{"compound": "TaPt2", "space_group": "Cmcm", "system": "+3% shear, axes [001] and [100]", "method": "hybrid DFT (HSE06)", "density of electronic states g(E) within roughly 0.2 eV on either side of the Fermi level [states/eV per atom]": 0.279, "ΔE vs. the undeformed cell [meV atom⁻¹]": 5.108, "shear stress [GPa]": 3.324}
{"compound": "Mg3Zn2O5", "space_group": "I4/mmm", "system": "+3.6% shear strain between [001] and [100]", "method": "PET-MAD-S 1.6+D3(BJ) (machine-learned potential)", "ΔE vs. the undeformed cell [meV atom⁻¹]": 4.624, "shear stress [GPa]": 4.397}
{"compound": "CaGaSi", "space_group": "Pmmm", "method": "rVV10", "remark": "doubtful: it includes the strain energy of another functional's geometry", "formation energy [eV/atom]": -0.41}
{"compound": "AgGaSiSe4", "space_group": "I-4", "method": "DFT (r2SCAN)", "frequency of the lowest Γ-point optical mode (negative values denote imaginary frequencies) [cm-1]": 49.04, "average high-frequency dielectric constant": 6.799, "zero-frequency electronic refractive index (directional average)": 2.607, "extraordinary minus ordinary refractive index": -0.010}